AlPO$_4$ [#82], neutral vacancy on the Al sublattice, 30-atom supercell at -1% equibiaxial strain parallel to (001), pure elements as reservoirs by DFT (r2SCAN) (remark: doubtful: it includes the strain energy of another functional's geometry) -> E$_{form}$ 14.5 eV
niobium silicide NbSi$_2$ [#153], neutral vacancy on the Nb sublattice, 27-atom simulation cell, Nb-rich chemical potentials by PET-OMat-S (machine-learned potential) -> E$_{form}$ 4.1 eV
hafnium niobium nitride HfNbN$_2$ [#156], neutral vacancy on the N sublattice, supercell size: 36 atoms, reference: pure elements by DFT (PBE) -> E$_{form}$ 2.8 eV
Cs2AgInCl6 double perovskite [Fm-3m], neutral Cl vacancy, 30-atom cell, from the pure elements by DFT (PBEsol) -> E$_{form}$ 2.4 eV
SnSi4C5 [P3m1], neutral Sn-on-C antisite (site 5 of 5), 30-atom cell, from the pure elements by MACE-MPA-0 (machine-learned potential) -> E$_{form}$ 6.5 eV
AlCl3, neutral antisite Al on the Cl sublattice in a sheet, 32-atom cell, Al-rich by DFT (LDA) (remark: doubtful: it includes the strain energy of another functional's geometry) -> E$_{form}$ 3.1 eV
lautite (CuAsS), neutral antisite Cu on the S sublattice, supercell size: 24 atoms, reference: pure elements by DFT (PBEsol) -> E$_{form}$ 2.7 eV
TiNbCN [#2], neutral vacancy on the Ti sublattice, supercell size: 32 atoms, reference: pure elements by r2SCAN+D3(BJ)-ATM (remark: doubtful: it includes the strain energy of another functional's geometry) -> E$_{form}$ 4.5 eV
GaAlNAs [#160], neutral vacancy on the Ga sublattice, supercell size: 28 atoms, reference: pure elements by DFT (LDA) (remark: doubtful: it includes the strain energy of another functional's geometry) -> E$_{form}$ 0.2 eV
ZrNbCN [#123], neutral interstitial O, supercell size: 32 atoms, reference: pure elements by DFT (PBEsol) -> E$_{form}$ 1.0 eV
Ge$_2$Si [#156], neutral antisite Ge on the Si sublattice (site 2 of 4), 36-atom simulation cell, Si-rich chemical potentials by PET-MAD-S 1.6 (machine-learned potential) -> E$_{form}$ 0.0 eV
TiNbRu$_4$Al$_2$ intermetallic [#166], neutral antisite Ru on the Al sublattice, supercell size: 32 atoms, reference: pure elements by PET-OMat-S (machine-learned potential) -> E$_{form}$ 2.6 eV
iridium oxide IrO$_2$ [#136], neutral vacancy on the O sublattice, 24-atom simulation cell, Ir-rich chemical potentials by DFT (PBEsol) (remark: doubtful: it includes the strain energy of another functional's geometry) -> E$_{form}$ 2.6 eV
α-SnSe, neutral vacancy on the Sn sublattice, 32-atom simulation cell, Se-rich chemical potentials by DFT (LDA) (remark: doubtful: it includes the strain energy of another functional's geometry) -> E$_{form}$ 1.1 eV
half-Heusler MgCuSn, neutral antisite Mg on the Sn sublattice, supercell size: 24 atoms, reference: pure elements by PET-OMAD-S (machine-learned potential) -> E$_{form}$ 0.9 eV
GaBP2 [P3m1], neutral B vacancy, 36-atom cell, from the pure elements by DFT (LDA) (remark: doubtful: it includes the strain energy of another functional's geometry) -> E$_{form}$ 0.6 eV
GeSSe, neutral antisite S on the Se sublattice in a sheet, supercell size: 36 atoms, reference: pure elements by SCAN (remark: doubtful: it includes the strain energy of another functional's geometry) -> E$_{form}$ -0.3 eV
Cd$_3$HgSe$_2$Te$_2$ [#156], neutral vacancy on the Te sublattice (next to 1 Cd and 3 Hg), supercell size: 32 atoms, reference: pure elements by DFT (LDA) (remark: doubtful: it includes the strain energy of another functional's geometry) -> E$_{form}$ 2.3 eV
In$_2$PAs [#115], neutral vacancy on the In sublattice, supercell size: 32 atoms, reference: pure elements by DFT (PBE) -> E$_{form}$ 3.7 eV
barium strontium ruthenium oxide BaSrRu$_2$O$_6$ [#38], neutral Ru self-interstitial, supercell size: 30 atoms, reference: pure elements by DFT (PBE) (remark: doubtful: it includes the strain energy of another functional's geometry) -> E$_{form}$ 3.6 eV
SnGeSi4N8 [Pm], neutral Si vacancy (site 1 of 4), 28-atom cell, from the pure elements by DFT (PBE) (remark: doubtful) -> E$_{form}$ 10.8 eV
delta-TiH$_2$, neutral vacancy on the Ti sublattice, 48-atom simulation cell, H-rich chemical potentials by DFT (r2SCAN) (remark: doubtful: it includes the strain energy of another functional's geometry) -> E$_{form}$ 0.5 eV
NbWSe$_3$Te [#156], neutral antisite Nb on the Te sublattice, supercell size: 24 atoms, reference: pure elements by PBE+D3(BJ) -> E$_{form}$ 1.9 eV
Hf$_2$CSn MAX phase [#194], neutral antisite Sn on the Hf sublattice, supercell size: 32 atoms, reference: pure elements by DFT (r2SCAN) -> E$_{form}$ 4.6 eV
sylvanite AuAgTe$_4$, neutral antisite Ag on the Au sublattice, supercell size: 24 atoms, reference: pure elements by SevenNet-l3i5 (machine-learned potential) -> E$_{form}$ 0.3 eV
tetragonal BaTiO$_3$ [#99], neutral vacancy on the O sublattice (next to 1 Ti), supercell size: 30 atoms, reference: pure elements by MACE-MPA-0 (machine-learned potential) -> E$_{form}$ 5.0 eV
HfS2 [P63mc], neutral H interstitial, 24-atom cell, Hf-rich by DFT (PBEsol) (remark: doubtful: it includes the strain energy of another functional's geometry) -> E$_{form}$ 0.6 eV
Ti$_6$BSi$_2$ [#189], neutral antisite B on the Si sublattice, supercell size: 27 atoms, reference: pure elements by DFT (PBE) -> E$_{form}$ 1.6 eV
LiMg$_{14}$Zr intermetallic [#38], neutral vacancy on the Mg sublattice (site 2 of 7), supercell size: 32 atoms, reference: pure elements by PET-OMat-S (machine-learned potential) -> E$_{form}$ 0.9 eV
Sb$_2$SeTe$_2$, neutral vacancy on the Sb sublattice (next to 6 Te) in a sheet, supercell size: 35 atoms, reference: pure elements by DFT (PBEsol) -> E$_{form}$ 1.8 eV
WTiSe$_2$Te$_2$ [#156], neutral vacancy on the Ti sublattice, supercell size: 24 atoms, reference: pure elements by rev-vdW-DF2 -> E$_{form}$ 3.2 eV
Na3Cl2Br [I4/mmm], neutral Na vacancy (next to 4 Br and 2 Cl), 30-atom cell, from the pure elements by DFT (PBEsol) -> E$_{form}$ 4.5 eV